| compound | space group | case | theory | remark | result | lab value |
|---|---|---|---|---|---|---|
| Sc2Co6B | Fm-3m | V_Co^0, 36-atom cell | HSE | doubtful | spin polarisation near the Fermi level -38.80 %; net spin moment of the cell 27.48 μB | - |
| NiAl2O4 | I41/amd | C substituting for Ni, 1 in 4 | r²SCAN | - | spin polarisation near the Fermi level -77.11 %; net spin moment of the cell 5.999 μB; largest spin moment on one atom 1.727 μB | - |
| Ag3CuCo2Sn2 | R-3m | - | GGA-PBEsol | doubtful | spin polarisation near the Fermi level -19.91 %; largest spin moment on one atom 0.326 μB | - |
| Sr2MgCu3As4 | C222 | Mn_Cu (5-fold site), 1 in 9 | r2SCAN+rVV10 | doubtful | spin polarisation near the Fermi level -7.20 % | - |
| L10 VIr | P4/mmm | Pd_V, 1 in 16 | MS1 | - | spin polarisation near the Fermi level 1.16 %; net spin moment of the cell 2.384 μB; largest spin moment on one atom 0.943 μB | - |
| FeRh2Al8 | - | (001) film, about 11 Å thick (on the ordered crystal's own axes), with In for the outermost Al | SCAN+rVV10 | doubtful | spin polarisation near the Fermi level 23.43 %; largest spin moment on one atom 1.544 μB | - |
| Cu6ZnO8 | Fm-3m | Mn_Zn, 1 in 4 | LDA+U | - | spin polarisation near the Fermi level 2.17 %; largest spin moment on one atom 4.123 μB | - |
| MgCe | Pm-3m | - | HSE | doubtful | spin polarisation near the Fermi level 70.58 %; largest spin moment on one atom 0.452 μB | ordered moment 1.85 μB (CsCl type, for Ce, 4.2 K) |